{"formula": "trigonal GaLa3P4", "sg": "#156", "xc": "r2SCAN+rVV10", "volume [Å³ per atom]": 25.9}
{"formula": "half-Heusler BiMgLi(110) slab", "xc": "r2SCAN+rVV10", "ionization potential [eV]": 5.00}